First-principles data

compound  space group  functional  Cs 5p orbital occupancy per atom  Cs 5p-band center vs. VBM (occupied states) [eV]  La 5d orbital occupancy per atom  La 4f orbital occupancy per atom  La 4f-band center vs. VBM (occupied states) [eV]  Ge 4s orbital occupancy per atom
CsLaGeSe4  P2_1  r²SCAN+rVV10  6.0  -7.83  1.7  0.2  -1.04  1.2